monoclinic HfO2 (P21/c), Nb on Hf's site next to a vacancy of O, charge -2, spin 1/2, on the O site with 4 Hf at a mean 2.20 Å, about C1 symmetry, nucleus: Hf with 6 O at 2.10 to 2.22 Å, 3.09 Å from the atom with the most spin; DFT-HSE06 (remark: hardly checked against measurements for such a metal; the isotropic part lacks core polarization); principal component of A(¹⁷⁷Hf) with the smallest absolute value 15.1 MHz; ¹⁷⁷Hf A-tensor eigenvalue of intermediate magnitude 20.2 MHz; principal component of A(¹⁷⁷Hf) with the largest absolute value 24.4 MHz